When ScPb2TaO6 (Amm2) is calculated with DFT (r2SCAN), the hole mass (harmonic mean over directions) is 0.595 m_e.
When ordered MoS0.5Te1.5 (Imm2) (+1% biaxial strain in the (010) plane, other dimensions held) is calculated with optB88-vdW (remark: doubtful: the gap is so narrow that the bands may be inverted), the hole mass (harmonic mean over directions) is 0.976 m_e.
We ran DFT (PBEsol) on ScGaAl2N4 (Pm) (remark: doubtful) and found that its hole mass (harmonic mean over directions) is 1.494 m_e.
When CaCO3 (Pnma) is calculated with DFT (PBE) (remark: doubtful), the hole mass (harmonic mean over directions) is 2.857 m_e.